Simulation summary

Calculations on La on Al's site next to a vacancy of O in alpha-Al2O3 (space group R-3c) (charge -1, spin 1/2, about C1 symmetry, nucleus: Al with 5 O at 1.85 to 2.08 Å, 2.85 Å from the atom with the most spin) with PBEsol on HSE06 geometries yield a ²⁷Al quadrupolar coupling constant of -10.9 MHz and a spin-up minus spin-down electron count in the atom's Voronoi cell of 0.087 electrons. With r2SCAN on HSE06 geometries, we obtain for Zr replacing Al complexed with an Al-site vacancy in 2H-AlN (charge +1, spin 3/2, about Cs symmetry, nucleus: Al with 4 N at 1.88 to 1.89 Å, 1.89 Å from the atom with the most spin, mean of 2 alike) (remark: the ground state is unsure) a ²⁷Al quadrupolar coupling constant of 3.82 MHz and a spin-up minus spin-down electron count in the atom's Voronoi cell of 0.001 electrons.